Computed values

WMn2Si (Fm-3m), Ta_W, 1 in 8; DFT-PBEsol; density of states within about 0.4 eV of the Fermi level: 0.574 states/eV per atom
BaAu3Si (I4mm), neutral Ba_i, 25-atom cell; DFT-r2SCAN; density of states within about 0.4 eV of the Fermi level: 0.358 states/eV per atom
Ti3Ta2Ge3 (P63/mcm), neutral C_i, 32-atom cell; DFT-r2SCAN; density of states within about 0.4 eV of the Fermi level: 0.551 states/eV per atom
Hf6Ni2CO (C2/m); DFT-r2SCAN; density of states within about 0.4 eV of the Fermi level: 0.491 states/eV per atom; energy of mixing from Hf3NiC and Hf3NiO in the Cmcm structure: -26.26 meV/atom